Simulation summary

Task: estimate the DFT-r2SCAN result for fresnoite-type Ba₂VSi₂O₈.
Answer: G-modulus 44 GPa and elastic modulus 114 GPa

Q: What does PBEsol+DMFT at 600 K with a fixed double counting, paramagnetic give for RhCd₄ in Im3̄m (double counting: fixed, kelvin: 600)?
A: The DMFT spectral gap in the paramagnetic state is 0.0 eV, the DMFT mass enhancement is 1.03, the Sommerfeld coefficient γ per formula unit from DMFT is 5.5 mJ/(mol K²), the maximum persistent local magnetic moment along one axis in the paramagnetic state (DMFT) is 0.00 μB and the largest DMFT instantaneous on-site magnetic moment (z component) is 0.95 μB.

Q: What does r2SCAN+U give for Ca₅V₃O₁₂ in P2₁2₁2₁?
A: The size of the bipolar splitting is 0.00 eV.

Q: What does DFT-r2SCAN give for NiVO4 in Cmcm?
A: The mass per unit volume is 4.38 g/cm³.